Calculated properties

D022 TaAl3 (space group No. 139), applied [100]–[001] shear of +0.75% by r²SCAN (remark: without LO-TO splitting) -> top zone-centre optical mode 368 1/cm
LaYMo2N6 (space group Pm) by PET-OMAD-S (machine-learned potential) -> maximum phonon frequency at Γ (simulation cell) 908.9 1/cm